WMoS2Se2 in Pm, +2% biaxial strain in the (001) plane, other dimensions held / GFN1-xTB (tight binding) / conduction-band effective mass: 0.88 m₀
WMo3S8 in Imm2 / vdW-DF-cx (remark: doubtful) / conduction-band effective mass: 0.57 m₀
SnSi7C8 in R3m, +1% uniaxial strain along [11-20] / DFT-PBE / conduction-band effective mass: 0.43 m₀
SiO2 in Pna21, +1.5% biaxial strain in the (001) plane / DFT-PBE / conduction-band effective mass: 0.56 m₀; vs observed: SiO2 (amorphous): electron mass = 0.5 m_e (film, tunnelling effective mass, thermally grown thin oxide, Fowler-Nordheim tunnelling)
NaLaTi2O6 in Amm2, +1.2% biaxial strain in the (010) plane / DFT-PBEsol (remark: doubtful) / conduction-band effective mass: 0.61 m₀
Pb2ZrGeN4 in Cm, -3% biaxial strain in the (100) plane, other dimensions held / DFT (LDA) / conduction-band effective mass: 0.43 m₀
Ge5Si3 in R3m / DFT (LDA) (remark: doubtful: the gap is so narrow that the bands may be inverted) / conduction-band effective mass: 0.30 m₀
PbHgSSe in R3m / DFT-PBEsol / conduction-band effective mass: 0.22 m₀
ScGe2SbS5 in P3m1 / DFT (LDA) / conduction-band effective mass: 0.74 m₀
CdZn4S5 in P3m1, +2% biaxial strain in the (0001) plane / DFT-PBE / conduction-band effective mass: 0.18 m₀
Tl3ClBr2 in P-6m2, +2.4% biaxial strain in the (0001) plane, other dimensions held / DFT-PBEsol / conduction-band effective mass: 0.30 m₀
WMoTe4 in Pmmn, -0.75% uniaxial strain along [001] / DFT (LDA) (remark: doubtful) / conduction-band effective mass: 0.54 m₀
AlNbO4 in P-4m2 / DFT-PBE (remark: doubtful) / conduction-band effective mass: 0.72 m₀
Lu2YAlO6 in I4/m, on the lattice of Lu2ScAlO6 / DFT-PBE / conduction-band effective mass: 1.01 m₀
Sr2PbZrO6 in P4/mmm / DFT-PBEsol / conduction-band effective mass: 0.23 m₀
InAlSb2 in Pmn21 / DFT-PBEsol / conduction-band effective mass: 0.07 m₀
inverse spinel MgGa2O4 in Imma / DFT-PBE (remark: doubtful: the differences between the cells may be largely numerical noise or rounding) / conduction-band effective mass: 0.26 m₀
SbPO5 in C2/c / optB88-vdW / conduction-band effective mass: 0.65 m₀
Zn4Sn2SiGeO12 in R3, at 5 GPa / DFT-PBE / conduction-band effective mass: 0.22 m₀
NaLaHfZrO6 in F-43m / LAK (remark: doubtful) / conduction-band effective mass: 2.91 m₀
Ca2SrTi3O9 in Amm2, -4.5% uniaxial strain along [100], other dimensions held / DFT-PBEsol / conduction-band effective mass: 0.62 m₀
CsRbPdBr5F in Imm2 / rev-vdW-DF2 / conduction-band effective mass: 0.59 m₀
1T-HfS2, +3% biaxial strain in the (0001) plane / DFT (LDA) / conduction-band effective mass: 0.69 m₀
Janus SnSSe in P3m1, +3.6% uniaxial strain along [11-20], other dimensions held / PBE+D3 / conduction-band effective mass: 0.38 m₀
MgZnSiGeO6 in R3, +1.5% biaxial strain in the (0001) plane / DFT-PBEsol / conduction-band effective mass: 0.30 m₀
SrAl2B2Se7 in R32 / PBE+D3(BJ) / conduction-band effective mass: 0.75 m₀
Zn2SnGeO6 in C2/m, +2% uniaxial strain along [001], other dimensions held / DFT-r2SCAN / conduction-band effective mass: 0.24 m₀
MgCdSnGeO6 in R3, -3% biaxial strain in the (0001) plane / vdW-DF-cx / conduction-band effective mass: 0.23 m₀
hexagonal BaCl2, -1.5% uniaxial strain along [11-20], other dimensions held / DFT-PBEsol / conduction-band effective mass: 0.59 m₀
AgLi3H8N4 in I-4, +1.5% biaxial strain in the (001) plane / revTPSS / conduction-band effective mass: 0.51 m₀
PbBr2 in P42/mnm / DFT-PBE (remark: doubtful) / conduction-band effective mass: 0.31 m₀
Ni2TiO4 in Fd-3m / DFT-r2SCAN / conduction-band effective mass: 2.20 m₀